{"compound": "In2GaBP4", "space_group": "Pmm2", "method": "r2SCAN", "E_form [eV/atom]": -0.2}
{"compound": "BaAs2B2O7", "space_group": "R32", "method": "PBEsol", "E_form [eV/atom]": -2.2}